compound	symmetry	functional	result
NaMn3Cl8	C2/m	HSE06	computed bandgap energy 0.85 eV
Mn$_2$(PO$_4$)$_3$	#148	r2SCAN+U	magnetic polarization J 0.058 T; electron spin polarisation at ε$_F$ -99 %
ZnAl$_2$	#139	r2SCAN	N_3d(E$_F$) of Zn in states/(eV·Zn atom) 0.014; N_3p(E$_F$) of Al in states/(eV·Al atom) 0.29
Na$_3$SmMn$_3$O$_3$(AsO$_4$)$_3$	#176	r2SCAN+U	5d-projected electron count per Sm site in the occupied bands 1.1; occupied Sm 5d band center relative to the valence band maximum -4.31 eV; 3d-projected electron count per Mn site in the occupied bands 4.9; occupied Mn 3d band center relative to the valence band maximum -3.62 eV; 4s-projected electron count per As site in the occupied bands 0.5; occupied As 4s band center relative to the valence band maximum -9.71 eV
RbLu2CuSe3S	Cmcm	r2SCAN	mean atomic volume 24.5 Å³/atom
BaCu$_3$Zn	#11	r2SCAN	formation energy per atom -0.06 eV per atom
Cs$_2$RbTl$_2$Br$_7$	#139	r2SCAN+rVV10	luminous transmittance T$_{lum}$ for a 10 nm thin film 84 %; bandwidth of hyperbolic dispersion 0.41 eV; average imaginary part of the interband relative permittivity (800–2500 nm) 1.3
HfRuIr6	P4/mmm	r2SCAN	Ru quadrupolar coupling magnitude 22.9 MHz; highest-frequency Ru NQR line 6.88 MHz
V$_3$Mo$_2$Au	#123	r2SCAN	unsigned on-site spin magnetic moment (Mo, w/ SOC) 0.29 μB
La$_2$SiAt$_2$	#164	r2SCAN+rVV10	DOS effective mass m$_d$* of the conduction band 1.2 m_0; 300 K effective density of conduction-band states N$_C$ 3.5e+19 cm^-3; gap to the next-higher conduction band 1.73 eV; m$_h$* 1.1 m_0; hole DOS effective mass 4.9 m_0; valence-band effective DOS at room temperature 2.7e+20 cm^-3
Li4MnFeO6	C2	r2SCAN+U	shortest Fe–O bond length 1.85 Å; shortest Mn–O bond length 1.89 Å; shortest Li–O bond length 1.99 Å
RhSi$_4$As$_4$	#1	r2SCAN	modulus of rigidity (G) 43.7 GPa; elastic modulus 113 GPa; Poisson coefficient 0.29; D$_{calc}$ 4.95 g/cm^3; modulus of hydrostatic compression 90.5 GPa; elastic anisotropy (universal index) 0.31